Crystal	Symmetry	Functional	net magnetization [μ_B/atom]
GdTiVB6	Pmma	DFT-PBE	0.77
BaBi2O4	I4/mmm	r2SCAN+rVV10	0.00
Mg4Ti4B6O5	P-3m1	DFT-PBE	0.00
EuPb3	Pm-3m	DFT-PBE	0.00
Tl6SnI10	R3	r2SCAN+rVV10	0.00
KSc2InTe4	C2/m	HSEsol	0.00
NaN2	P4/mmm	DFT (r2SCAN)	0.00
Ag2InBSe4	I-4	r2SCANh	0.00
Gd2Ru6Zn11	R-3m	DFT (r2SCAN)	0.59
CsCaAs	P4/nmm	DFT (r2SCAN)	0.00
BaCd(N3)4	I-42m	DFT (r2SCAN)	0.00
CoRuP	Pnma	r2SCAN+rVV10	0.55